HfSnO (P3m1)
functional: r2SCAN+rVV10
formation energy from the elements: -1.7 eV atom⁻¹

Au2HgTe2 (Pmmn)
functional: PET-OMat-S (machine-learned potential)
formation energy from the elements: 0.0 eV atom⁻¹

RbGaGeBr2Cl4 (C2)
functional: SCAN+rVV10
formation energy from the elements: -1.3 eV atom⁻¹

Sc2MoAlGa2 (C2/m)
functional: r2SCAN-L
formation energy from the elements: -0.5 eV atom⁻¹

YTiZr (P3m1)
functional: HSE06 hybrid DFT
formation energy from the elements: 0.3 eV atom⁻¹

HfNi6Sn (P-6m2)
functional: MACE-MPA-0 (machine-learned potential)
formation energy from the elements: -0.3 eV atom⁻¹

AgGaSTe (Cc)
functional: DFT (PBEsol)
formation energy from the elements: -0.4 eV atom⁻¹

scheelite-type LuVO4 (I4_1/a)
functional: DFT (PBEsol)
formation energy from the elements: -3.0 eV atom⁻¹

WSi2C3 (P3m1)
functional: DFT (PBEsol)
formation energy from the elements: 0.1 eV atom⁻¹

Na2LiAs (P6_3/mmc)
functional: DFT (PBEsol)
formation energy from the elements: -0.5 eV atom⁻¹

SrCaAuGa (R3m)
functional: DFT (PBEsol)
formation energy from the elements: -0.5 eV atom⁻¹

Mn3Fe5 (R32)
functional: r2SCAN+rVV10
formation energy from the elements: 0.2 eV atom⁻¹

Ca2SnO4 (Pbam)
functional: DFT (PBEsol)
formation energy from the elements: -2.6 eV atom⁻¹

NiRu2 (P-3m1)
functional: HSE06 hybrid DFT
remark: doubtful: it includes the strain energy of another functional's geometry
formation energy from the elements: 0.3 eV atom⁻¹

Sc3NiGa2Al3 (P-62m)
functional: DFT (PBEsol)
formation energy from the elements: -0.7 eV atom⁻¹

CaMgAsH (P4/nmm)
functional: LDA+SOC
formation energy from the elements: -0.8 eV atom⁻¹

Cu3ScIn2O6 (C2/m)
functional: DFT-LDA
formation energy from the elements: -1.8 eV atom⁻¹

ordered Hf0.5Zr0.5BiS (Imm2)
functional: PET-MAD-S 1.6 (machine-learned potential)
formation energy from the elements: -0.9 eV atom⁻¹

La2Rh3Ge (R-3m)
functional: r2SCAN+SOC
formation energy from the elements: -0.9 eV atom⁻¹

LiCu6Ge (P-6m2)
functional: DFT (PBEsol)
formation energy from the elements: 0.0 eV atom⁻¹

CoPt8 (I4/mmm)
functional: optB86b-vdW
remark: doubtful: it includes the strain energy of another functional's geometry
formation energy from the elements: 0.0 eV atom⁻¹

Ti3C (Immm)
functional: DFT-LDA
formation energy from the elements: -0.4 eV atom⁻¹

MgTiPtPd (F-43m)
functional: r2SCAN+SOC
formation energy from the elements: -0.8 eV atom⁻¹

ordered Ba1.5Sr1.5Zn (Immm)
functional: BEEF-vdW
formation energy from the elements: -0.1 eV atom⁻¹

BaSrInAsO6 (F-43m)
functional: MS-B86bl
formation energy from the elements: -1.9 eV atom⁻¹

AgGaTe2 (R-3m)
functional: DFT (PBEsol)
formation energy from the elements: -0.1 eV atom⁻¹
measured: AgGaTe2 (I-42d): formation enthalpy = -140.2 kJ/mol

Hf6O (P-31m)
functional: r2SCAN meta-GGA
formation energy from the elements: -0.9 eV atom⁻¹

CuTiGe (I4/mmm)
functional: r2SCAN meta-GGA
formation energy from the elements: -0.5 eV atom⁻¹

Hf2N (R-3m)
functional: BLYP
formation energy from the elements: -1.2 eV atom⁻¹

Mg2NiCu3 (R-3m)
functional: DFT-LDA
formation energy from the elements: -0.2 eV atom⁻¹

VPd (P4/mmm)
functional: DFT-LDA
formation energy from the elements: -0.2 eV atom⁻¹

GeSn9 (R3m)
functional: DFT (PBEsol)
formation energy from the elements: 0.0 eV atom⁻¹